Computed values

Li2In3Sn2Pb (Pmmm), +1.5% biaxial strain in the (001) plane by DFT-PBE -> longest distance from Pb to its first shell of neighbours 3.336 Å, strain normal to the (001) plane -2.733 %
orthorhombic SnPb2S3 (#71), (001) biaxial strain, ε = +4.5% by DFT-PBEsol -> longest distance from Pb to its first shell of neighbours 3.057 Å, strain normal to the (001) plane -3.221 %
orthorhombic PbZrO3 (PZO) (#38) by DFT-PBEsol -> longest distance from Pb to its first shell of neighbours 2.642 Å
orthorhombic KScPb2O6 (#38), P = 4 GPa by DFT-r2SCAN -> longest distance from Pb to its first shell of neighbours 2.211 Å, change in volume -3.770 %